Crystal, Symmetry, Functional, Result
NiMn7(PO4)12, P1, r2SCAN+U, closest P–O contact distance 1.51 Å; closest Mn–O contact distance 1.85 Å; closest Ni–O contact distance 1.89 Å
RuVNb6, I4/mmm, r2SCAN meta-GGA, closest Nb–Ru contact distance 2.76 Å; closest Nb–V contact distance 2.76 Å; Nb–Nb nearest-neighbor distance 2.80 Å
CsBiVCl6, P312, r2SCAN+U+rVV10, closest V–Cl contact distance 2.51 Å; closest Bi–Cl contact distance 2.72 Å; closest Cs–Cl contact distance 3.43 Å
LaCo2Ge, P63/mmc, r2SCAN meta-GGA, closest Co–Ge contact distance 2.41 Å; closest La–Co contact distance 2.78 Å
In3Pd2NiY3, P-62m, r2SCAN meta-GGA, closest Ni–In contact distance 2.67 Å; closest Pd–In contact distance 2.93 Å; closest Y–Pd contact distance 2.98 Å
PtAm, Cmcm, r2SCAN meta-GGA, Pt–Pt nearest-neighbor distance 2.85 Å; closest Am–Pt contact distance 3.00 Å
PaNiKS4, P-1, r2SCAN meta-GGA, closest Ni–S contact distance 2.22 Å; closest Pa–S contact distance 2.60 Å; closest K–S contact distance 3.09 Å
EuVF6, R-3, r2SCAN+U, closest V–F contact distance 1.91 Å; closest Eu–F contact distance 2.29 Å
C6H8N2O3S, P21/c, r2SCAN+rVV10, closest H–N contact distance 1.01 Å; closest C–H contact distance 1.08 Å; closest C–N contact distance 1.37 Å; C–C nearest-neighbor distance 1.38 Å; closest O–S contact distance 1.46 Å
lithium hydrogen sulfide, Ama2, r2SCAN meta-GGA, closest H–S contact distance 1.34 Å; closest Li–S contact distance 2.49 Å
Al6CoSr, P4/mmm, r2SCAN meta-GGA, closest Co–Al contact distance 2.47 Å; Al–Al nearest-neighbor distance 2.59 Å; closest Sr–Al contact distance 3.24 Å
Zr3CuO, Cmcm, r2SCAN meta-GGA, closest Zr–O contact distance 2.28 Å; closest Zr–Cu contact distance 2.71 Å
IrCo3La2Si4, P-4m2, r2SCAN meta-GGA, closest Co–Si contact distance 2.29 Å; closest Ir–Si contact distance 2.35 Å; closest La–Si contact distance 3.16 Å
RaGe6N8, Imm2, r2SCAN meta-GGA, closest Ge–N contact distance 1.79 Å; closest Ra–N contact distance 2.87 Å
Ga3AgCu4Y2, P-4m2, r2SCAN meta-GGA, closest Cu–Ga contact distance 2.36 Å; closest Cu–Ag contact distance 2.54 Å; closest Y–Ga contact distance 3.11 Å
CaIrB, P-6m2, r2SCAN meta-GGA, closest Ir–B contact distance 2.07 Å; closest Ca–Ir contact distance 3.07 Å